Q: What does GGA-PBEsol give for monoclinic In1 Sc1 Zr4 (C2/m)?
A: The density of states within about 0.4 eV of the Fermi level is 1.162 states/eV per atom.

Q: What does AM05 give for Rh replacing Nb (Rh$_{Nb}$) in cubic NbO (niobium monoxide) (Pm-3m) (1-in-12 replacement) (remark: doubtful: the run may have ended in a false, metastable or unconverged electronic or spin state)?
A: The density of states within about 0.4 eV of the Fermi level is 0.485 states/eV per atom, the net spin moment of the cell is 0.001 μB and the largest spin moment on one atom is 0.001 μB.

Q: What does r²SCAN give for tetragonal Ba1 Cu1 Ga2 Pd1 (P4/nmm)?
A: The volume is 21 Å³ per atom.

Q: What does DD-r²SCANH give for Se replacing I (Se$_{I}$) (2-fold site) in tetragonal Ca1 Cs2 I4 (I4/mmm) (1-in-20 replacement) (remark: doubtful: the cells may be in different spin or electronic states, so their differences needn't come from the stated change)?
A: The calculated widest gap near the Fermi level is 3.308 eV and the calculated gap between filled and empty levels is 3.308 eV.

Task: estimate the r²SCAN+D3(BJ)-ATM result for a (100) slab of monoclinic F1 Se1 Zn1 (C2) (slab thickness = 13.6 Å) (remark: doubtful: it includes the strain energy of another functional's geometry).
Answer: surface energy 0.4 J/m²

Task: estimate the GGA-PBEsol result for rhombohedral Mg1 O3 Pt1 (R3c) (remark: without LO-TO splitting).
Answer: highest zone-center phonon frequency 630 cm⁻¹

Q: What does SG4 give for Zr4NbPd3 (P4/mmm) (remark: doubtful: it includes the strain energy of another functional's geometry)?
A: The formation energy is -0.4 eV per atom.

Task: estimate the HSE result for a (010) slab of orthorhombic Co1 Si1 Zr2 (Pmc2$_{1}$) (slab thickness = 10.6 Å).
Answer: density of states within about 0.2 eV of the Fermi level 0.689 states/eV per atom

Task: estimate the HSE result for Se substituting for Cl in Cs2NaIrCl6 (P-3m1) (1 in 18).
Answer: calculated widest gap near the Fermi level 1.635 eV, calculated gap between filled and empty levels 1.387 eV, net spin moment of the cell 1 μB and largest spin moment on one atom 0.440 μB

Q: What does r²SCAN+SOC give for a (11-20) slab of hexagonal Ca1 Cu1 Sb1 (P6$_{3}$/mmc) (slab thickness = 8.8 Å)?
A: The ionization potential is 4.0 eV.

Q: What does r²SCAN+rVV10 give for a neutral Pb self-interstitial (Pb$_{i}$) in tetragonal As2 Mg4 P2 Pb1 (P4/mmm) (36 atoms per supercell)?
A: The density of states within about 0.4 eV of the Fermi level is 0.397 states/eV per atom.

Task: estimate the MS1 result for Hf substituting for Nb in Sr2AlNbO6 (Fm-3m) (1 in 4) (remark: doubtful: it includes the strain energy of another functional's geometry).
Answer: substitution energy 0.2 eV

Task: estimate the r²SCAN result for orthorhombic In6 Rh5 (Immm).
Answer: lattice constant a 4.545 Å, lattice constant b 6.253 Å, lattice constant c 13.63 Å, density 10.31 g/cm³, mean distance to the nearest neighbour 2.745 Å and shortest distance between two atoms 2.739 Å

Q: What does GGA-PBEsol give for Zr replacing Pt (Zr$_{Pt}$) in trigonal Pt1 S3 Se5 Sn3 (P3m1) (1-in-4 replacement) (remark: doubtful: it includes the strain energy of another functional's geometry)?
A: The substitution energy is -2.3 eV.

Q: What does r²SCAN+rVV10 give for a neutral W-site vacancy (V$_{W}$) in monoclinic WCl$_{4}$ (tungsten tetrachloride) (C2/m) (40 atoms per supercell)?
A: The net spin moment of the cell is 0.000 μB.

Q: What does HISS give for a (101) slab of cubic C1 Sb2 Ti6 (Fm-3m) (slab thickness = 4.8 Å) (remark: doubtful)?
A: The calculated smallest direct gap is 0.457 eV.